{"formula": "(100) TiAu4 surface", "sg": "I4/m, no. 87", "case": "12.9 Å thick film", "xc": "LDA", "work function [eV]": 5.39}
{"formula": "(11-20) Sr2RhZn surface", "sg": "R3m, no. 160", "case": "4.3 Å thick film", "xc": "GGA-PBEsol", "remark": "doubtful", "work function [eV]": 2.81}
{"formula": "(110) AuCu4 surface", "sg": "I4/mmm, no. 139", "case": "5.8 Å thick film", "xc": "r²SCAN", "work function [eV]": 4.84}
{"formula": "(110) Ge3Se4 surface", "sg": "C2/m, no. 12", "case": "3.6 Å thick film", "xc": "r²SCAN", "remark": "doubtful", "work function [eV]": 4.70}